Task: estimate the B2GP-PLYP-D3(BJ)//ωB97X-D3(BJ) result for the gas-phase ion-pair formation e⁻ + BEtCl → BCl⁻ + C2H5⁺ + e⁻ (remark: not checked against measurements).
Answer: thermochemical threshold energy at 0 K 10.83 eV